| crystal | space group | system | functional | remark | result |
|---|---|---|---|---|---|
| 3R-molybdenum(IV) selenide | - | - | rVV10 | - | atomic volume 21.3 Å3/atom |
| Sc2InSe | R-3m | -3% uniaxial strain along [11-20] | PBEsol | - | near-Fermi-level density of states (DOS, window half-width ≈ 0.2 eV) 0.535 states/eV per atom; mean magnitude of the group velocity on the Fermi surface 3.979 10⁵ m/s; E_strained − E_unstrained 4.740 meV atom⁻¹; stress along the uniaxial loading direction (positive for tension) -2.413 GPa |
| C6H2F4O2 | P2_1/c | +1% biaxial strain in the (010) plane | PET-MAD-S 1.6+D3(BJ) (machine-learned potential) | - | atomic volume 10.6 Å3/atom |
| Ni3Cu3Ga2 | Pmmm | -1.5% biaxial strain in the (010) plane | PET-OMat-S (machine-learned potential) | - | E_strained − E_unstrained 3.804 meV atom⁻¹; mean in-plane stress σ∥ (positive = tensile) -3.614 GPa |
| Nb6Mn7 | R-3m | - | PBEsol | - | near-Fermi-level density of states (DOS, window half-width ≈ 0.4 eV) 1.339 states/eV per atom |
| C7H5P | Pc | - | HSE06+D3 | - | a 4.029 Å; b-axis length 5.781 Å; c 13.96 Å; density 1.232 g cm⁻³; ⟨dNN⟩ 1.163 Å; conventional unit-cell parameter β 95.48 ° |
| Ga2Al4P5As | P3m1 | - | PET-OMAD-S (machine-learned potential) | - | atomic volume 20.7 Å3/atom |
| LaInAl2O6 | R32 | - | HSE06@PBE | - | calculated lowest direct band-gap energy E_dir 3.492 eV |
| AgAlSiTe2Se2 | C2 | C2 order with 33% unlike pairs | rSCAN | doubtful: it includes the strain energy of another functional's geometry | energy relative to the C2 ordering with 100% unlike pairs 26.02 meV atom⁻¹ |
| Ag6HgGa | P4/mmm | - | HSE06 | - | near-Fermi-level density of states (DOS, window half-width ≈ 0.2 eV) 0.288 states/eV per atom |
| HgSnSe | P3m1 | - | PBEsol | - | atomic volume 26.3 Å3/atom |
| LaGa2Si2 | P-3m1 | - | r2SCAN | - | density 5.104 g cm⁻³; a 4.298 Å; c 6.804 Å |